Computed values

Tricarbonyl(trimethylenemethane)ruthenium adsorbed on a full inhibitor layer of thiophene (bound by thiophene → C4H4S*; 2.5 per nm²) on clean Ru(0001) surface (1.57 nm² periodic slab model) was studied in transition-state theory on rev-vdW-DF2//r2SCAN+rVV10 (remark: not checked against measurements; with estimated vibrations), where its Arrhenius activation energy of molecular desorption (250 °C) equals 0.58 eV, its log10 of the rate constant of molecular desorption in s⁻¹ (150 °C) equals 10.6, its log10 of the rate constant of molecular desorption in s⁻¹ (250 °C) equals 11.9 and its log10 of the rate constant of molecular desorption in s⁻¹ (350 °C) equals 12.8.
the Si-N bond-breaking reaction in wet etching of silicon nitride by aqueous F⁻ (cluster model SiH(OH)$_{2}$-NHSiH$_{3}$) (1 M etchant, 3 more waters treated explicitly, associative channel) was studied in LC-ωPBE-D3(BJ)/SMD//B3LYP-D4 (remark: this method missed its lab check), where its Gibbs energy of the reactant complex relative to the separated reactants (25 °C) equals 25.0 kJ/mol, its Gibbs energy of the first transition state relative to the separated reactants (Si-F forms, 25 °C) equals 41.5 kJ/mol, its Gibbs energy of the first intermediate relative to the separated reactants (adduct, 25 °C) equals 37.5 kJ/mol, its Gibbs energy of the second transition state relative to the separated reactants (H transfer, 25 °C) equals 67.2 kJ/mol, its Gibbs energy of the second intermediate relative to the separated reactants (adduct, 25 °C) equals 57.3 kJ/mol and its Gibbs energy of the product complex relative to the separated reactants (25 °C) equals 10.9 kJ/mol.
the gas-phase dissociation SnCl3(OAc)⁺ (rearranged) → SnCl3 + OAc⁺ (rearranged) was studied in ωB97M-V//ωB97X-D3(BJ) (remark: not checked against measurements), where its dissociation energy at 0 K equals 1.03 eV.
the Si–O bond-breaking step in the wet etching of SiO$_{2}$ (modeled by the Si(OH)$_{3}$-OSiH$_{3}$ cluster) by aqueous HF with H$_{3}$PO$_{4}$ (3 extra explicit H2O, [preassociated etchant] = 1 M, associative mechanism) was studied in ωB97M-V/SMD//B3LYP-D4 (remark: this method missed its lab check), where its gas-phase electronic part of the Gibbs energy barrier at 25 °C equals -75.1 kJ/mol, its continuum solvation part of the Gibbs energy barrier at 25 °C equals 52.1 kJ/mol, its zero-point part of the Gibbs energy barrier at 25 °C equals 14.9 kJ/mol, its thermal enthalpy part of the Gibbs energy barrier at 25 °C equals -4.5 kJ/mol and its entropic (-TΔS) part of the Gibbs energy barrier at 25 °C equals 64.6 kJ/mol.
Within HSE06, polar orthorhombic (Pca21) ZrO$_{2}$ with Sn on 12.5% of the cation sites (no applied stress, one SQS realization with cell contents Zr$_{28}$Sn$_{4}$O$_{64}$) is found to have a mean static permittivity (at fixed strain) of 24.9, a static permittivity along the long axis a (at fixed strain) of 19.2, a static permittivity along b (at fixed strain) of 26.2 and a static permittivity along the polar axis c (at fixed strain) of 29.2.
Within r2SCAN, an O atom (neighbours In at 2.09 Å (which has 5 O), In at 2.14 Å (5 O), In at 2.22 Å (5 O), In at 2.32 Å (5 O); 2.66 Å from the defect) at an O vacancy (charge +2; the missing O was bonded to 3 In; nearest metals In at 2.3 Å, In at 2.5 Å, In at 2.7 Å, Ga at 3.2 Å and Ga at 3.6 Å) in low-density non-crystalline InGaZnO$_{4}$ (mass density 4.75 g/cm³) (remark: not checked against measurements; a learned potential made the glass; without the cell's charged background, about 0.2 eV higher per unit of positive charge; with the core hole its sign may differ) is found to have an initial-state O 1s binding-energy shift (relative to its element's mean in the defect-free film) of 0.87 eV and an initial-state O 1s binding-energy shift (relative to the same atom without the defect) of 0.96 eV.
RhCl(PF3)2* → Rh(PF3)2* + Cl* on Rh(111) precovered with 6.4 Cl/nm² (simulation cell of 1.57 nm² in the surface plane) was studied in harmonic transition-state theory on r2SCAN+rVV10//rev-vdW-DF2 (remark: the same calculation in rev-vdW-DF2 missed its lab check on clean surfaces' barriers; any barrier to entering the layer is left out; the slab's lower magnetic state isn't used; may be too fast, as any rise to the separated fragments isn't counted), where its log10 of the reaction probability per collision from the gas (300 °C, if the layer doesn't block it) equals 0.0.
The reaction AlMe3 → AlMe2* + Me* (AlMe3 = trimethylaluminium) at a full inhibitor layer of (dimethylamino)trimethylsilane (bound by SiMe3(NMe2) + H* → SiC3H9* + C2H7N; 2.7 per nm²), less one molecule per cell, on amorphous Al$_{2}$O$_{3}$ surface bearing 7.2 OH groups per nm² (10 Pa gas pressure, 1.11 nm² cell) was studied in transition-state theory on optB88-vdW//r2SCAN+rVV10 (remark: not checked against measurements; from a constrained structure, not a true saddle; one patch of a glass that a learned potential made; the product can fall back, so it assumes a further step that takes 1 s; the slab has a lower form; with estimated vibrations), where its log10 of the net rate per site in s⁻¹, ignoring competing reactions (150 °C) equals -22.7, its log10 of the net rate per site in s⁻¹, ignoring competing reactions (250 °C) equals -18.6 and its log10 of the net rate per site in s⁻¹, ignoring competing reactions (350 °C) equals -16.0.
An O atom (bonded to 1 In, 1 Ga and 2 Zn; 3.03 Å from the defect) at an O vacancy (charge +2; the missing O was bonded to 1 Ga and 3 Zn; nearest metals Zn at 2.2 Å, Zn at 2.4 Å, Ga at 2.4 Å, Zn at 2.6 Å and Ga at 3.1 Å) in amorphous 1:1:4 indium-gallium-zinc oxide was studied in LAK on r2SCAN geometries (remark: such values missed their lab check; a learned potential made the glass), where its quadrupole coupling C_Q of ¹⁷O equals -1.04 MHz.
Within rev-vdW-DF2, O$_{3}$* → O$_{2}$* + O* on Ir(111) precovered with 9.7 O/nm² (periodic surface cell of 1.03 square nanometres) (remark: the layer rearranges into a higher form than its reference, and a lower one may exist; the search may have missed a lower arrangement of the layer; the barrier may be too low, as DFT didn't follow the whole path) is found to have a O-O distance in the transition state (breaking bond) of 1.62 Å, a magnitude of the transition state's imaginary frequency (rigid slab) of 164 cm-1, a net Bader charge on the adsorbate in the transition state of -0.72 e and a zero-point correction to the forward barrier of -0.01 eV.
the reaction Ti(CH3)2* → Ti(CH2)(CH3)* + H* on Si-terminated C49-TiSi2(021) (axes a < c < b) was studied in harmonic transition-state theory on rev-vdW-DF2 (remark: this method missed its lab check on barriers; a bond is so stretched that an adsorbate may be little more than its pieces; the barrier may be far too high, as the path may not begin at the reactant's lowest pose), where its log10 of the forward rate constant in s⁻¹ (200 °C) equals 7.3, its log10 of the forward rate constant in s⁻¹ (300 °C) equals 8.3 and its log10 of the forward rate constant in s⁻¹ (400 °C) equals 9.1.
Within optB88-vdW//rev-vdW-DF2, Si(CH3)(CHCH2) adsorbed on Cu(111) (remark: the same calculation in rev-vdW-DF2 missed its lab check) is found to have a formation energy (against CH4(g), SiH4(g) and H2(g)) of 2.23 eV.